Crystal & Space group & Case & Functional & Remark & Result \\
\hline
WPt2Ni2 & C2/m & - & SevenNet-0 (machine-learned potential) & doubtful: it relaxed to a cell whose proportions differ from the given one's by over 8%; without LO-TO splitting & highest optical phonon frequency at Γ 211 cm⁻¹ \\
SrS3 & Aea2 & - & r²SCAN+D3(BJ) & without LO-TO splitting & highest optical phonon frequency at Γ 484 cm⁻¹ \\
trigonal Ga3P2As & No. 156 & -3% equibiaxial strain in (0001) & r²SCAN & - & (0001) out-of-plane strain 1.356 % \\
tetragonal CuAg2Mg & No. 139 & -2.4% equibiaxial strain in (110) & GGA-PBEsol & - & average volume per atom 15.3 Å³/atom \\
tetragonal AuMoTiHf & No. 99 & - & optB88-vdW & - & average band velocity magnitude at EF 3.853 10⁵ m/s \\
orthorhombic SnGe8Pb3 & No. 25 & - & r²SCAN & - & enthalpy of formation 0.16 eV atom⁻¹ \\
BaSr2Cd2O5 & C2/m & - & HISS+SOC & doubtful & hole effective mass (harmonic mean over directions) 1.601 m0 \\
AgGaSSe & C2/m & on the lattice of InGaSSe & r²SCAN+rVV10 & without LO-TO splitting & highest optical phonon frequency at Γ 301 cm⁻¹ \\
monoclinic Ag3ScAs2O8 & No. 12 & uniaxially strained by +3% along [010], zero transverse strain & r²SCAN & - & ⟨dNN⟩ 1.841 angstrom; minimum first-shell coordination distance d_min of Sc 2.094 angstrom; longest Sc bond length in the first coordination shell 2.149 angstrom \\
rhombohedral AuSr2As & No. 166 & - & GGA-PBEsol & - & elastic modulus C44 29.18 GPa; ν_VRH 0.278; aggregate compressional wave velocity VP 2.939 km s⁻¹; vt (polycrystal) 1.630 km s⁻¹; Debye temperature ΘD from the average sound velocity 172.2 K \\
hexagonal TaLiO2 & No. 194 & - & GGA-PBEsol & - & enthalpy of formation -2.49 eV atom⁻¹ \\
rhombohedral ordered In0.5Al0.5N & No. 160 & - & GGA-PBEsol & without LO-TO splitting & highest optical phonon frequency at Γ 769 cm⁻¹ \\
RuBr3 & C2/m & - & rVV10 & - & lowest optical-branch frequency at the BZ center (negative for an imaginary mode) 51.23 cm⁻¹ \\
tetragonal ordered Hf0.5Zr0.5O2 & No. 115 & shear strain of +4.5% between the [001] and [110] directions & HSE & - & computed minimum direct band gap 6.074 eV \\
orthorhombic CuPt2Co & No. 47 & - & r²SCAN & - & ν_VRH 0.329; aggregate compressional wave velocity VP 4.560 km s⁻¹; vt (polycrystal) 2.300 km s⁻¹; Debye temperature ΘD from the average sound velocity 322.8 K \\
rhombohedral ordered Sn0.4Ge0.6Se0.4Te0.6 & No. 160 & - & TM & doubtful: it includes the strain energy of another functional's geometry & enthalpy of formation -0.19 eV atom⁻¹ \\
rhombohedral ordered Sc0.5In0.5N & No. 166 & +2.4% biaxial (0001) strain at constant perpendicular cell length & HSE & - & computed band-gap energy 2.86 eV \\
tetragonal NaBGeO4 & No. 82 & - & r²SCAN0 & - & computed band-gap energy 7.66 eV \\
tetragonal AuPt5 & No. 123 & -2.4% equibiaxial strain in (001) & BEEF-vdW & - & lowest optical-branch frequency at the BZ center (negative for an imaginary mode) 36.57 cm⁻¹ \\
hexagonal ZnHf2N & No. 194 & - & r²SCAN & - & N(E) within ~0.2 eV of EF 0.367 states/eV per atom \\
cubic Co4CuNb & No. 216 & - & PET-OMat-S (machine-learned potential) & - & average volume per atom 12.1 Å³/atom \\
orthorhombic Al3PAsSb & No. 20 & - & r²SCAN & - & longest As bond length in the first coordination shell 2.488 angstrom \\
orthorhombic ZnPd2Ca2 & No. 71 & - & HSE & doubtful: it includes the strain energy of another functional's geometry & enthalpy of formation -0.76 eV atom⁻¹ \\
TiNb2Ru3 & P4/mmm & - & LAK & - & average volume per atom 16.1 Å³/atom \\
tetragonal BeMgGe2P4 & No. 82 & - & GGA-PBEsol & - & enthalpy of formation -0.24 eV atom⁻¹ \\
tetragonal ordered TaSi1.5Ge0.5C2 & No. 119 & - & r²SCAN & - & average volume per atom 13.6 Å³/atom \\
trigonal Th2NAsO & No. 156 & +1.5% equibiaxial strain in (0001) & GGA-PBEsol & - & E_strained − E_unstrained 6.493 meV per atom; mean in-plane stress (negative in compression) 3.481 GPa \\
orthorhombic ordered K0.5Rb0.5ClF & No. 63 & - & r²SCAN+D4 & - & mean high-frequency relative permittivity 2.524; direction-averaged n(0) 1.589 \\
hexagonal Tl2ThF6 & No. 189 & - & GGA-PBEsol & - & mean high-frequency relative permittivity 3.295; direction-averaged n(0) 1.815; optical anisotropy Δn (ne − no) 0.026 \\
hexagonal Sr3Na3AsSb2 & No. 189 & under an applied pressure of 6 GPa & DSH & - & computed band-gap energy 1.90 eV \\
monoclinic ordered Sc0.5Al0.25Ga0.25N & No. 12 & +1.2% equibiaxial strain in (001) & LDA & - & E_strained − E_unstrained 3.407 meV per atom; mean in-plane stress (negative in compression) 4.647 GPa \\
Ti2CuPd5 & I4/mmm & -3.6% biaxial strain in the (001) plane & r²SCAN & - & lowest optical-branch frequency at the BZ center (negative for an imaginary mode) 81.51 cm⁻¹ \\